Simulation summary

Pb(111)/ML MoSSe (S side down) junction | r2SCAN+rVV10 with HSE06 band edges (remark: this method failed a lab check: a barrier's change between two contacts, against spectra) | n-type barrier height: 0.242 eV | p-type barrier height: 1.71 eV
α-Pt2Si(112)/rock-salt CdO(100) | r2SCAN+rVV10 | shortest interatomic distance across the interface: 1.71 angstrom | interface dipole: 1.44 eV
D03 LaMg3(100)/cubic ScF3(100) | r2SCAN+rVV10 (remark: this method failed a lab check: work of separation) | work of separation W_sep: 0.751 J m-2
cubic CaSe(100)/matlockite-type PbBrF(001) | r2SCAN+rVV10 | work of separation W_sep: 0.570 J m-2 | shortest interatomic distance across the interface: 2.92 angstrom | interface dipole: -0.468 eV
fcc Pd(111)/cubic MgAu(100), coincidence cell 4 | r2SCAN+rVV10 | work of separation W_sep: 3.31 J m-2 | shortest interatomic distance across the interface: 2.53 angstrom | CPD: 1.89 eV
I-42d SiO2(001) on F-43m GaAs(100) | r2SCAN+rVV10 with HSE06 band edges | valence band lineup (SiO2 measured from GaAs): -3.99 eV | conduction band lineup (SiO2 measured from GaAs): 2.53 eV
KLaO2 in P6_3/mmc, No. 194 | HSE06 | calculated minimum direct band gap: 5.28 eV | calculated E_g^SOC: 5.21 eV
ZnGaTiN3 in Cc, No. 9 | a fit to the RPA's screening (on r2SCAN's bands) | inverse screening radius: 1.42 Å⁻¹
hexagonal Ti(10-10)/tetragonal PbClF(001) | r2SCAN+rVV10 (remark: this method failed a lab check: work of separation) | work of separation W_sep: 1.70 J m-2
cubic ZnGa2O4(110) covered by perovskite NdScO3(001) | r2SCAN+rVV10 with HSE06 band edges (remark: 4f levels left out) | valence band lineup (NdScO3 measured from ZnGa2O4): 0.338 eV | conduction band lineup (NdScO3 measured from ZnGa2O4): 2.04 eV
tetragonal CuAlS2(101) covered by hexagonal ZnO(11-20) | r2SCAN+rVV10 with HSE06 band edges | valence band lineup (ZnO measured from CuAlS2): -1.48 eV | conduction band lineup (ZnO measured from CuAlS2): -2.09 eV
ScPS4 homobilayer | r2SCAN+rVV10 (remark: this method failed a lab check: work of separation) | ideal work of separation: 0.231 J m-2